DFT results

r²SCAN+rVV10//rev-vdW-DF2 predicts that AlH2Cp adsorbed on Al/Ru-terminated RuAl(110) (remark: the same calculation in rev-vdW-DF2 missed its lab check; an adsorbate's ring lies on the surface, and has nearly left its metal; the slab's lower magnetic state isn't used) has a formation energy (against AlH2Cp(g)) of -4.77 eV and a formation energy (against Al(s), CH4(g) and H2(g)) of 2.64 eV.

optB88-vdW//rev-vdW-DF2 predicts that Ir(hfac) adsorbed on Ir(100) (hfac: hexafluoroacetylacetonate) (remark: the same calculation in rev-vdW-DF2 missed its lab check) has a formation energy (against Ir(s), H2O(g), CH4(g), HF(g) and H2(g)) of 8.50 eV.

HISS predicts that Cl on O's site in amorphous In-Ga-Zn oxide (In:Ga:Zn = 5:1:3) (at an O site originally bonded to Zn at 2.10 Å, In at 2.10 Å, In at 2.12 Å, In at 2.33 Å, Fermi level at the conduction band minimum, against ½Cl2 and ½O2) (remark: a learned potential made the glass; not checked against measurements; one site in one model; includes a lasting rearrangement of the glass) has a formation energy (charge +1) of 1.52 eV.

RPBE//rev-vdW-DF2 predicts that hydrogen atom adsorbed on Al/Rh-terminated RhAl (110) at a CH2CHCH2 precoverage of 3.0 per nm² (1.01 nm² cell) (remark: the same calculation in rev-vdW-DF2 missed its lab check on clean surfaces) has a formation energy (against H2(g)) of -0.40 eV and a change in adsorption energy from the clean surface (positive if weaker) of -0.03 eV.

HSE06 hybrid DFT gives Ge on Si's site near the interface of SiO2 on Si0.75Ge0.25(001) strained to Si (2.2 Å into the amorphous SiO2 from interface 1, at a site bonded to 4 O, Fermi level at the VBM of Si0.75Ge0.25, against Ge and Si) (remark: one site in one model; not checked against measurements) a formation energy (charge 0) of 3.69 eV.

HSE06 hybrid DFT gives N_O near the a-Al2O3/a-InGa3Zn2O8 interface (1.2 Å into the amorphous Al2O3 from interface 1, at a site bonded to 2 Al + 1 Ga, Fermi level at the VBM of amorphous InGa3Zn2O8, against N2 molecules and O2 molecules) (remark: one site in one model; includes a wider rearrangement of the stack; not converged with the cell's size; an unsure charge correction; not checked against measurements) a formation energy (charge +4) of -1.47 eV.

HISS gives V_O defect in the interface region of a-ZrO2 on a-SiO2 (2.7 Å into the amorphous SiO2 from interface 2, at a site bonded to 2 Si, Fermi level at the VBM of amorphous ZrO2, against O2 molecules) (remark: one site in one model; not converged with the cell's size; not checked against measurements) a formation energy (charge +2) of -0.92 eV and a formation energy (charge +1) of 3.18 eV.

HISS predicts that C on Si's site near the interface of nitrided SiO2 on 4H-SiC(11-20) (2.3 Å into the 4H-SiC from interface 1, at a site bonded to 3 C + 1 N, Fermi level at the VBM of 4H-SiC, against graphite and Si) (remark: one site in one model; not checked against measurements) has a formation energy (charge +1) of 4.72 eV, a formation energy (charge 0) of 4.73 eV, a formation energy (charge -1) of 8.53 eV and a formation energy (charge -2) of 12.38 eV.

r²SCAN+rVV10//rev-vdW-DF2 predicts that CCCC(C)O on the Al/Cu-terminated η2-CuAl(001) surface, with a the longest and b the shortest cell axis (remark: the same calculation in rev-vdW-DF2 missed its lab check; the surface itself rearranges) has a formation energy (against CH4(g), H2O(g) and H2(g)) of 9.93 eV.

optB88-vdW//rev-vdW-DF2 predicts that CH3CH(CH3)NC(CH2)NCH(CH2)CH2 on (010)-oriented NiSi with a mixed Ni/Si terminating layer (crystal axes chosen so that b < a < c) (remark: the same calculation in rev-vdW-DF2 missed its lab check) has a formation energy (against CH4(g), NH3(g) and H2(g)) of 5.38 eV.

r2SCAN meta-GGA predicts that V_Ga near the Si3N4/Al0.25Ga0.75N interface on the polar faces of Al0.25Ga0.75N (3.2 Å into the Al0.25Ga0.75N from interface 1, the metal face, (0001), of Al0.25Ga0.75N against Si3N4, at a site bonded to 4 N, Fermi level at the VBM of Al0.25Ga0.75N, against α-Ga) (remark: one site in one model; the defect moves or rebonds away from this site; includes a wider rearrangement of the stack; not checked against measurements) has a formation energy (charge +2) of 6.76 eV.

HISS gives interstitial carbon near the 4H-SiC(0001)/Al2O3 interface (1.7 Å into the 4H-SiC from interface 2, the C face, (000-1), of 4H-SiC against Al2O3, bonded to 2 C at charge +2, bonded to 2 C + 1 Si at charge -2, Fermi level at the VBM of 4H-SiC, against graphite) (remark: one site in one model; includes a wider rearrangement of the stack; the defect moves or rebonds away from this site; not converged with the cell's size; not checked against measurements) a formation energy (charge +2) of -0.11 eV, a formation energy (charge +1) of 1.49 eV, a formation energy (charge 0) of 2.55 eV, a formation energy (charge -1) of 4.43 eV and a formation energy (charge -2) of 7.59 eV.

optB88-vdW//rev-vdW-DF2 gives SiH2Cl* on acac-precovered CoSi(100) (mixed Co–Si termination, 2.6 acac ligands/nm²) (1.56 nm² cell, acac: acetylacetonate) (remark: the same calculation in rev-vdW-DF2 missed its lab check on clean surfaces) a formation energy (against SiH4(g), HCl(g) and H2(g)) of -1.57 eV.

rev-vdW-DF2 gives Ir(cyclo[CCHCHCHCH]) adsorbed on Al/Ir-terminated IrAl(110) precovered with 4.9 AlCl per nm² (1.02 nm² cell) (remark: this method missed its lab check on clean surfaces; the layer rearranges into a higher form than its reference, and a lower one may exist; an adsorbed state may be short-lived) a formation energy (against Ir(s), CH4(g) and H2(g)) of 5.15 eV and a change in adsorption energy from the clean surface (positive if weaker) of -1.07 eV.

r²SCAN+rVV10//rev-vdW-DF2 gives CHCHCCHCHC(ads) on Pt(111) (remark: the same calculation in rev-vdW-DF2 missed its lab check) a formation energy (against CH4(g) and H2(g)) of 6.70 eV.

rev-vdW-DF2 gives SiI adsorbed on Si-terminated TaSi2(10-12) precovered with 7.9 Si per nm² (1.53 nm² cell) (remark: this method missed its lab check on clean surfaces; the surface itself rearranges) a formation energy (against SiH4(g), HI(g) and H2(g)) of -1.28 eV and a change in adsorption energy from the clean surface (positive if weaker) of 0.41 eV.

optB88-vdW//rev-vdW-DF2 predicts that SiClI on Co/Si-terminated CoSi2(110) (remark: the same calculation in rev-vdW-DF2 missed its lab check) has a formation energy (against HCl(g), SiH4(g), HI(g) and H2(g)) of -2.60 eV.

HISS predicts that sulfur on the oxygen site near the a-HfO2/1L-WS2 interface (3.0 Å into the amorphous HfO2 from interface 1, at a site bonded to 3 Hf, Fermi level at the VBM of monolayer WS2, against orthorhombic S8 and O2 molecules) (remark: one site in one model; not checked against measurements) has a formation energy (charge 0) of 4.39 eV.

RPBE//rev-vdW-DF2 gives CHOH on CO/Ru(10-15) at a precoverage of 8.9 CO/nm² (1.35 nm² cell) (remark: the same calculation in rev-vdW-DF2 missed its lab check on clean surfaces; the search may have missed a lower arrangement of the layer) a formation energy (against CH4(g), H2O(g) and H2(g)) of 2.66 eV and a change in adsorption energy from the clean surface (positive if weaker) of 1.16 eV.

optB88-vdW//rev-vdW-DF2 predicts that ZrCp adsorbed on Al-terminated D023-ZrAl3(110) (remark: the same calculation in rev-vdW-DF2 missed its lab check) has a formation energy (against Zr(s), CH4(g) and H2(g)) of 3.42 eV.

optB88-vdW//rev-vdW-DF2 predicts that Al(dmap)(CH3) adsorbed on Al/Ni-terminated NiAl(110) precovered with 3.2 Al(CH3) per nm² (0.94 nm² cell, dmap: 1-dimethylamino-2-propoxide) (remark: the same calculation in rev-vdW-DF2 missed its lab check on clean surfaces) has a formation energy (against Al(s), CH4(g), H2O(g), NH3(g) and H2(g)) of 1.55 eV and a change in adsorption energy from the clean surface (positive if weaker) of 0.00 eV.

rev-vdW-DF2 gives SiH3SiH2 adsorbed on Si-terminated tetragonal MoSi2(112) precovered with 3.6 (Cp) per nm² (1.65 nm² cell) (remark: this method missed its lab check on clean surfaces; the search may have missed a lower arrangement of the layer) a formation energy (against SiH4(g) and H2(g)) of 0.11 eV.

r²SCAN+rVV10 predicts that H_i near the a-SiO2/1L-MoS2 interface (0.4 Å into the monolayer MoS2 from interface 2, bonded to 1 O at charge +1, bonded to 1 S at charge -1, Fermi level at the VBM of monolayer MoS2, against H2 molecules) (remark: one site in one model; not checked against measurements) has a formation energy (charge 0) of 1.53 eV.

rev-vdW-DF2 gives SiHCl2 adsorbed on Si-terminated NbSi2(10-12) precovered with 16.3 F per nm² (1.53 nm² cell) (remark: this method missed its lab check on clean surfaces; the surface itself rearranges; the layer rearranges into a higher form than its reference, and a lower one may exist; an adsorbed state may be short-lived; the layer has a lower arrangement that the search missed; may include a further rebuilding of the surface) a formation energy (against HCl(g), SiH4(g) and H2(g)) of -0.67 eV and a change in adsorption energy from the clean surface (positive if weaker) of 1.81 eV.